| formula | symmetry | system | method | remark | result |
|---|---|---|---|---|---|
| an adatom of F on free-standing monolayer 1T-PtSe2 | - | - | HSE06 | - | preferred charge state when the Fermi level lies at the middle of the band gap 0.00 e; most positive stable charge state 1 e; stable charge state, min. -1 e |
| amorphous mixed oxide of indium, gallium and zinc in the atomic proportions 5:1:6 | - | In atom (with a share of the trapped electrons; neighbours O at 2.07, 2.11, 2.16 and 2.29 Å; nearest metal Zn at 2.69 Å; 2.02 Å from the defect) at an O vacancy (charge 0; the missing O was bonded to 2 In and 2 Zn; nearest metals Zn at 1.7 Å, In at 1.8 Å, In at 2.0 Å, Zn at 2.4 Å and Zn at 3.1 Å) | HSE06 on r²SCAN geometries | such values missed their lab check, which had only other elements; a learned potential made the glass | C_Q (e²qQ/h) of ¹¹⁵In -218 MHz; electric-field-gradient (EFG) asymmetry η 0.78 |
| BN | F-43m | Cr on B's site | r2SCAN | this charge state isn't settled | shortest Cr–N separation, defect charge 0 1.81 Å; Cr dopant offset from the lattice site at q = 0 0.08 Å; shortest Cr–N separation, defect charge -1 1.83 Å; Cr dopant offset from the lattice site at q = -1 0.00 Å |
| cyclo[CH(SiCl)CHCHCHCH] on Si-terminated IrSi(011) (axes b < a < c) | - | - | RPBE//rev-vdW-DF2 | the same calculation in rev-vdW-DF2 missed its lab check | formation energy relative to HCl(g), SiH4(g), CH4(g) and H2(g) 5.06 eV |
| gas-phase reaction ZrMe4 + NH3 → ZrMe3(NH2) + CH4 | - | - | PBE0-D3(BJ) | not checked against measurements | ΔH(298 K) of reaction -110.3 kJ mol⁻¹; reaction entropy at 298 K and 1 bar 9 J/(mol K) |
| Pca2₁ Hf0.5Zr0.5O2 with 6.25% Sc on cation sites, compensated by vacancies on 1.56% of O sites | - | (111) film at -3% biaxial strain, one quasi-random Hf15Zr15Sc2O63 cell, uniform polarization reversal through the tetragonal structure | LDA | the same calculation in r2SCAN+rVV10 missed its lab check; probably an upper bound; real films switch at far lower fields | intrinsic coercive field from max. dE/dP along the path, forward switching 7.8 MV/cm; backward intrinsic coercive field (maximum-slope estimate from the switching path) 9.2 MV/cm |
| clean GaN(10-10) surface | - | reaction Al(CH3)3(g) → Al(CH3)2* + CH3* (dissociative adsorption; Al(CH3)2 goes to the N atom and CH3 to the Ga atom) at two bonded surface atoms (bare Ga and bare N), 1.32 nm² cell | RPBE//r²SCAN+rVV10 | not checked against measurements | reaction energy from separated reactants to product -1.53 eV |
| Pt(MeCp)Me3 adsorbed on bare bixbyite In2O3(111) | - | coverage 0.56 per nm², intact | HSE06-D3//r²SCAN+rVV10 | not checked against measurements | binding energy to the surface (negative if bound) -1.32 eV |
| Ga-substituted wurtzite Al0.67Sc0.33N (8.33% cation-site substitution) | - | (0001) film at -2% biaxial strain, one quasi-random Al28Sc16Ga4N48 cell | r²SCAN+rVV10 | not checked against measurements | clamped static relative permittivity perpendicular to the c axis 9.39; static k value along c at fixed strain 11.72 |
| gas-phase reaction Si(NHtBu)(OMe)3 → Si(NH2)(OMe)3 + Me2C=CH2 | - | - | PBE0-D3(BJ) | not checked against measurements | enthalpy of activation at 298 K (one step) 284.6 kJ mol⁻¹; molar entropy of activation for one step at 298 K and 1 bar 9 J/(mol K) |
| a free-standing (100) film of 7 cation layers cut from anatase (I41/amd) TiO2 | - | bare | one-shot HSE06 on r²SCAN+rVV10 orbitals and geometries | this method missed its lab check; the k-mesh can miss a band edge | IE from the bulk valence band edge (two-face mean) 8.07 eV |
| monoclinic (P21/c) ZrO2 with Be on 3.12% of the cation sites and compensating vacancies on 1.56% of the O sites | - | clamped to the polar phase's (001) plane at 0% biaxial strain, in its own lowest orientation, one quasi-random Zr31BeO63 cell | r2SCAN | not checked against measurements | pseudocubic lattice parameter, shortest axis 5.089 Å; second-longest pseudocubic lattice parameter 5.286 Å; largest pseudocubic lattice parameter 5.308 Å |
| TiO2 (anatase, 8 f.u.) with Ti partially replaced by 1 Sc and 1 Ta | - | lowest arrangement found, stress-free, space group P-42m | r²SCAN+rVV10 | not checked against measurements | max. O displacement from ideal site 0.13 Å |
| Si(100) 2×1 with both atoms of every dimer bearing one H | - | etch step (*Si)SiF3 + HF(g) + NH3(g) → *SiH + NH3(g) + SiF4(g) (HF breaking the last Si-Si back bond, with NH3 as the proton's relay; once the site has reacted with 2 HF), 1.18 nm² cell | ωB97M-V//r²SCAN+rVV10 | not checked against measurements | E_ads of both molecules together before reaction (negative if bound) -0.91 eV; reaction energy from the separated reactants to the separated products -1.46 eV; ΔE_rxn (separated reactants → adsorbed products, before desorption) -1.99 eV; energy to desorb both gaseous products 0.53 eV |
| wurtzite AlN with B on 8.33% of the cation sites, with the dopants filling whole columns along c | - | stress-free, Al44B4N48 cell, single domain | r2SCAN | the same calculation in r2SCAN+rVV10 missed its lab check | piezoelectric modulus d33 4.7 pm/V; piezoelectric modulus d31 -1.9 pm/V; piezoelectric modulus d15 -1.7 pm/V; d33,f with in-plane substrate clamping, along c 3.67 pm/V |
| the gas-phase reaction AuMe3(N2) → AuMe3 + N2 | - | - | ωB97M(2)//PBE0-D3(BJ) | this method missed its lab check | bond-breaking enthalpy at 298 K 34.3 kJ mol⁻¹ |
| amorphous-phase Ga2O3 | - | Ga atom (bonded to 4 O at 1.85 to 1.87 Å), defect-free, quenched sample 1 | HSE06 on r²SCAN geometries | such values missed their lab check; a learned potential made the glass; the sign means little, as η is near 1 | ⁷¹Ga quadrupole coupling constant (C_Q) 20.4 MHz |
| 3C-SiC | - | Se atom occupying a C lattice site, charge +1, 1 unpaired electron | PBEsol | - | radial distance R of the 4 nearest Si atoms from Se 2.26 Å; spring constant along the Se–Si axis for each of the 4 nearest Si atoms 9.8 eV/Å² |
| rhombohedral Sb2Te3 | - | Zr atom occupying a Sb lattice site | r²SCAN+rVV10 with HSE06 band edges | a further charge may be stable; this method missed its lab check | highest stable charge state 1 e; lowest charge state that is stable 0.00 e |
| hydrolytic scission of the Si–O linkage of SiF3-OSi(NH2)3, a molecular model of silicon oxynitride, facilitated by H3PO4 in aqueous medium | - | 3 further explicit waters, etchant at 1 mol/L, an alternative to the lowest path found, associative path | LC-ωPBE-D3(BJ)/SMD//B3LYP-D4 | this method missed its lab check; rough, as a constrained structure stands in for a saddle | Gibbs energy of activation at 25 °C taken as the largest increase from the reactants or any preceding minimum 40.7 kJ mol⁻¹ |
| amorphous Si3N4 with 4.3 NH2 and 4.3 NH per nm² | - | reaction N-H* + Ru(tmm)(CO)3 → N-Ru(CO)3(tmm·H)* (Ru(tmm)(CO)3 = tricarbonyl(trimethylenemethane)ruthenium) at a full inhibitor layer of pivalic acid (bound by tBuCOOH + NH2* → C5H9O2* + NH3; 3.4 per nm²), less one molecule per cell,, 1.16 nm² cell, gas at 10 Pa | transition-state theory on ωB97M-V//r²SCAN+rVV10 | not checked against measurements; from a constrained structure, not a true saddle; its edge-sharing tetrahedra may be unusually reactive; one patch of a glass that a learned potential made; the product can fall back, so it assumes a further step that takes 1 s; the slab has a lower form; with estimated vibrations | log10 of the site-normalized net reaction rate in s⁻¹ at 150 °C, with competing channels neglected -23.8; log10 of the site-normalized net reaction rate in s⁻¹ at 250 °C, with competing channels neglected -21.9; log10 of the site-normalized net reaction rate in s⁻¹ at 350 °C, with competing channels neglected -20.5 |
| model SiOCH: methylated a-SiO2, 2.8 Si-CH3 nm⁻², 1.4 OH nm⁻² | - | bis(diethylamino)silane adsorbed, 1.45 nm² cell | rev-vdW-DF2//r²SCAN+rVV10 | not checked against measurements; one patch of a glass that a learned potential made; the slab may have a lower form | energy of molecular adsorption, with negative values meaning bound -0.96 eV |
| fluorinated α-Al2O3(0001), with 15.3 F per nm² | - | reaction Al* + 3 F* + SiCl4(g) → Al vacancy + AlF2Cl(g) + SiFCl3(g) at a top Al atom (originally bonded to 3 O and 3 F), 1.37 nm² cell | ωB97M-V//r²SCAN+rVV10 | r2SCAN+rVV10 missed its lab check on which materials etch | total reaction energy per atom removed 4.36 eV |
| CaCdGe | #189 | r2SCAN structure | LAK | its Fermi surface is small, so slight doping could change this greatly | vF (Fermi-surface average) 4.28 ×10⁵ m/s |
| reaction Ru(dmbd)(CO)3* → Ru(CH3C(CH)C(CH2)CH3)(CO)3* + H* on Ru(0001) precovered with 7.5 H per nm² | - | 1.59 nm² cell, dmbd: 2,3-dimethylbutadiene | harmonic transition-state theory on r²SCAN+rVV10//rev-vdW-DF2 | the same calculation in rev-vdW-DF2 missed its lab check on clean surfaces' barriers; DFT didn't follow the whole path; may be too fast, as any rise to the separated fragments isn't counted | log₁₀ of the reaction probability per gas-surface collision at 300 °C, without blocking by the layer 0.0 |
| a free-standing (110) film of 3 cation layers cut from tetragonal (P42/nmc) ZrO2 | - | indexed on a 3.6 × 3.6 × 5.2 Å cell, bare | r²SCAN+rVV10 | not checked against measurements; the film left that phase as it relaxed, and what it became depends on the search | layer-averaged bond length for cation layer 1 (layer 1 outermost, both faces averaged) 2.046 Å; layer-averaged bond length for cation layer 2 (layer 1 outermost, both faces averaged) 2.079 Å |
| RuH(PF3)2/RuSi(110) (CsCl-type, Ru/Si-terminated) | - | - | RPBE//rev-vdW-DF2 | the same calculation in rev-vdW-DF2 missed its lab check | formation energy (reference phases: Ru(s), HF(g), PH3(g), H2(g)) -3.19 eV |
| tetragonal polymorph of ZrO2 (P42/nmc) with germanium replacing 6.25% of the host cations | - | clamped to the polar phase's (111) plane at +1% biaxial strain, in its own lowest orientation, one quasi-random Zr30Ge2O64 cell | r2SCAN | not checked against measurements | calculated band-gap energy (counting any defect levels) 4.7 eV |
| initially bare Mo(100), after adsorbing 1.3 N per nm² | - | 0.79 nm² cell | r²SCAN+rVV10 | from a provisional projection; r2SCAN+rVV10's magnetism here may be an artefact | average ICOHP of the N-Mo bonds for added N coordinated to 5 Mo -3.33 eV; mean ICOBI per N–Mo bond, added N with 5 Mo neighbors 0.49 |
| gaseous TiS⁺ | - | cation of: titanium monosulfide | ωB97M-V//ωB97X-D3(BJ) | - | ground-state multiplicity 2 |
| gaseous Co(MeCp)H | - | name: hydrido(methylcyclopentadienyl)cobalt | ωB97M-V//ωB97X-D3(BJ) | not checked against measurements | first adiabatic ionization energy (cation relaxes to a rearranged structure) 7.26 eV; EA_v 0.81 eV; adiabatic electron affinity (AEA) 1.03 eV; E(neutral) − E(anion) at the anion's equilibrium geometry 1.01 eV |
| oxygen vacancy near the a-La2O3/a-SiO2 interface | - | 1.8 Å into the amorphous La2O3 from interface 1, total charge +2, reaction: H in the O vacancy + H on a nearby anion → the vacancy + H2 | HISS | one path at one site in one model; an end point may not be fully relaxed; may include a change elsewhere in the stack; not checked against measurements | forward energy barrier 0.74 eV; back-reaction barrier, Eb,rev 0.14 eV; reaction energy, ΔE 0.60 eV |